1. Fe-Co-Pt compound Fe4CoPt3 in I4/mmm: r²SCAN Fe atomic magnetic moment μ(Fe) 3.23 Bohr magnetons, Co atomic magnetic moment μ(Co) 1.92 Bohr magnetons
2. TlPbBr2Cl in Cmcm: r2SCAN+rVV10 density of states effective mass for electrons 0.86 mₑ, conduction band effective density of states N_c at 300 K 2e+19 cm^-3, energy distance from the lowest conduction band to the next 0.03 eV, effective mass (holes) 0.88 mₑ, valence band DOS mass 1.4 mₑ, N_v at 300 K 3.9e+19 cm^-3